- slab model of the monoclinic Hf0.5Zr0.5O2 (-111) surface (P21/c, free-standing, 3 cation layers), Hf and Zr in alternate planes, with 4 × (O replaced by 2 F) on each face per 44 Å² cell: r²SCAN+rVV10 (remark: not checked against measurements) magnitude of the difference between its faces' vacuum levels 0.04 eV